First-principles data

Q: What does r2SCAN+rVV10 + harmonic transition-state theory on rescaled r2SCAN geometries and vibrations give for I migration by the interstitial mechanism in Pd (Fm-3m) (under 1 bar each of HI and H2, as if the solution stayed dilute and no compound formed) (remark: not checked against measurements; run without spin, though r2SCAN would give the crystal moments; the small cell strains the interstitial, raising its energy; the small cell strains the saddle, raising its energy; one saddle of the network is mostly a move of host atoms, with an assumed prefactor)?
A: The common logarithm of the permeability coefficient in atoms per metre per second at 100 °C is -46.7, the common logarithm of the permeability coefficient in atoms per metre per second at 400 °C is -17.8 and the common logarithm of the permeability coefficient in atoms per metre per second at 800 °C is -4.4.

Task: estimate the r2SCAN + harmonic transition-state theory result for O diffusing interstitially in VC (vanadium monocarbide) (Fm-3m, #225) (at rest O takes a site of C and pushes that atom out, under 1 bar of O2, as if the solution stayed dilute and no compound formed) (remark: not checked against measurements; run without spin, though r2SCAN would give the crystal moments; a lower path may have been missed).
Answer: common logarithm of the permeability coefficient in atoms per metre per second at 100 °C -38.7, common logarithm of the permeability coefficient in atoms per metre per second at 400 °C -13.4 and common logarithm of the permeability coefficient in atoms per metre per second at 800 °C -1.5

Task: estimate the PBEsol + harmonic transition-state theory on rescaled r2SCAN geometries and vibrations result for He migration by the interstitial mechanism in RhAl (Pm-3m) (under 1 bar of He, as if the solution stayed dilute and no compound formed) (remark: not checked against measurements).
Answer: common logarithm of the permeability coefficient in atoms per metre per second at 100 °C -61.4, common logarithm of the permeability coefficient in atoms per metre per second at 400 °C -26.3 and common logarithm of the permeability coefficient in atoms per metre per second at 800 °C -10.1

Task: estimate the PBEsol + harmonic transition-state theory on rescaled r2SCAN geometries and vibrations result for N migration by the interstitial mechanism in TiB2 (P6/mmm) (in the fastest direction, along [001], under 1 bar of N2, as if the solution stayed dilute and no compound formed) (remark: not checked against measurements; one hop wasn't confirmed by a DFT saddle, so a barrier may be higher; reaching this path from the most stable site may cost more).
Answer: common logarithm of the permeability coefficient in atoms per metre per second at 100 °C -48.1, common logarithm of the permeability coefficient in atoms per metre per second at 400 °C -18.9 and common logarithm of the permeability coefficient in atoms per metre per second at 800 °C -5.1

Task: estimate the r2SCAN+rVV10 + harmonic transition-state theory on rescaled r2SCAN geometries and vibrations result for B diffusing interstitially in Ta (tantalum metal) (P42/mnm, #136) (in the fastest direction, within the (001) plane, under 1 bar each of B2H6 and H2, as if the solution stayed dilute and no compound formed) (remark: the same calculation in r2SCAN missed its lab check on diffusivities; beyond the dilute limit, so only a formal value).
Answer: common logarithm of the permeability coefficient in atoms per metre per second at 100 °C 20.7, common logarithm of the permeability coefficient in atoms per metre per second at 400 °C 23.9 and common logarithm of the permeability coefficient in atoms per metre per second at 800 °C 25.5

Q: What does r2SCAN + harmonic transition-state theory give for F diffusing interstitially in V (vanadium metal) (Im-3m, #229) (under 1 bar each of HF and H2, as if the solution stayed dilute and no compound formed) (remark: not checked against measurements; run without spin, though r2SCAN would give the crystal moments)?
A: The common logarithm of the permeability coefficient in atoms per metre per second at 100 °C is 4.8, the common logarithm of the permeability coefficient in atoms per metre per second at 400 °C is 10.5 and the common logarithm of the permeability coefficient in atoms per metre per second at 800 °C is 13.2.

Task: estimate the PBEsol + harmonic transition-state theory on rescaled r2SCAN geometries and vibrations result for I diffusing interstitially in TiAl3 (titanium trialuminide) (I4/mmm, #139) (at rest I takes a site of Al and pushes that atom out, in the fastest direction, nearly isotropic, under 1 bar each of HI and H2, as if the solution stayed dilute and no compound formed) (remark: not checked against measurements; the lowest interstitial has a host atom off its site, which may take a high barrier to reach; a lower, broken-up form of the interstitial isn't counted; the small cell strains the saddle, raising its energy; one saddle of the network is mostly a move of host atoms, with an assumed prefactor; a lower path may have been missed; reaching this path from the most stable site may cost more).
Answer: common logarithm of the permeability coefficient in atoms per metre per second at 100 °C -76.4, common logarithm of the permeability coefficient in atoms per metre per second at 400 °C -34.9 and common logarithm of the permeability coefficient in atoms per metre per second at 800 °C -15.5

Q: What does r2SCAN + harmonic transition-state theory give for S migration by the interstitial mechanism in Al3Sc (Pm-3m) (under 1 bar of S2, as if the solution stayed dilute and no compound formed) (remark: not checked against measurements)?
A: The common logarithm of the permeability coefficient in atoms per metre per second at 400 °C is 0.0.